| Compound | Space group | Case | Method | Remark | Result |
|---|---|---|---|---|---|
| AgPtAuF₆ | P3̄1c | 197Au Mössbauer spectroscopy | r2SCAN | - | quadrupole splitting (Au) 0.85 mm/s; field gradient Vzz (Au) 7.98 ×10²¹ V/m²; field gradient's asymmetry (Au) 0.00 |
| LaAlO₃ glass | - | Auᵢ, site-to-site average | HSE06 | this method failed its lab check; a learned potential made the glass; only 2 of 6 sites gave a value | effective correlation energy U (charge +2) -0.18 eV |